Calculated properties

Crystal & System & Theory & Remark & Result \\
\hline
one Nb atom on free-standing monolayer 1H-WSe2 with two neighbouring Se vacancies in the upper face & - & r2SCAN+rVV10 & not checked against measurements; the top is a crossing of two electronic states; from below, a trap on the path costs more to leave; leaving the opening costs more & energy barrier for penetration through the sheet from above, measured from the landing site 3.89 eV; Eb(bottom→top) through the sheet, referenced to the landing site 0.04 eV \\
a-In-Zn-O (cation ratio In:Zn = 1:1) & O atom (neighbours Zn at 2.06 Å (which has 4 O), Zn at 2.17 Å (5 O), In at 2.22 Å (6 O), In at 2.29 Å (6 O), In at 2.29 Å (6 O)), undefected host, quenched structure no. 6, broadening width 1 eV, energies corrected to reproduce the experimental peak in ZnO & r2SCAN with half a core hole & not checked against measurements; a learned potential made the glass & X-ray absorption cross-section σ at O K-edge peak 1 of 3 1.05 Mb; oxygen K-edge photoabsorption cross section at peak 2 of 3 1.03 Mb; absolute height of the 3rd of 3 oxygen K-edge absorption peaks 1.22 Mb \\
V_O carrying 2 extra H atoms near the Si4O5N2/Si(001) heterointerface & 1.5 Å deep in a-Si4O5N2, measured from interface 1 & HISS & one site in one model; not checked against measurements & total detachment energy of 2 H to free atoms at unchanged charge state 0 4.81 eV; binding energy relative to 2 free H atoms (positive if bound), Fermi level at the VBM of Si 4.81 eV; energy released on binding 2 free H atoms, EF at mid-gap of Si 4.81 eV; Eb relative to 2 isolated H atoms (Eb > 0 if bound), EF at the conduction band minimum of Si 4.81 eV \\
bare Ru(0001) & ordered monolayer of the phosphonic acid C12H27O3P (R-PO(OH)2 → RPO3H* + ½ H2, R = dodecyl), 3.97 molecules per nm², 1 per cell & optB88-vdW on rev-vdW-DF2 geometries & not checked against measurements; noisy by about 0.05 eV & Φ_bare 5.32 eV \\